Task: estimate the GGA-PBEsol result for the CsCl-type RuAl Σ5(310)[001] STGB decorated with N interstitials (number of solute atoms per unit GB area = 1.18 nm⁻²) (remark: not checked against measurements).
Answer: energy of segregation from the same kind of site in bulk RuAl to the most stable site (negative if bound) -0.68 eV